| compound | system | functional | remark | C_Q(¹⁷O) [MHz] |
|---|---|---|---|---|
| amorphous In-Ga-Zn-O (In:Ga:Zn = 5:1:3) | O atom (bonded to 3 In; 2.71 Å from the defect) at an O vacancy holding two H (charge 0; as two H on metals; the missing O was bonded to 2 In and 2 Zn; nearest metals In at 2.1 Å, Zn at 2.3 Å, In at 2.4 Å, Zn at 2.6 Å and Zn at 3.7 Å) | LAK on r²SCAN geometries | such values missed their lab check; a learned potential made the glass | 3.86 |